First-principles data

We ran ωB97M-V/SMD//B3LYP-D4 with no outer waters on the water-solvated [Ru(C$_2$H$_3$O$_2$)(OH)$_3$(H$_2$O)$_2$] complex (octahedral, triplet, ligand bound by 1 carboxyl O; ligand, in any protonation state: acetate) and found that its Wiberg bond order from Ru to the ligand's carboxyl O is 0.35, its lowest Wiberg bond order from Ru to hydroxide is 0.69, its highest Wiberg bond order from Ru to hydroxide is 0.79, its lowest Wiberg bond order from Ru to water is 0.25 and its highest Wiberg bond order from Ru to water is 0.29.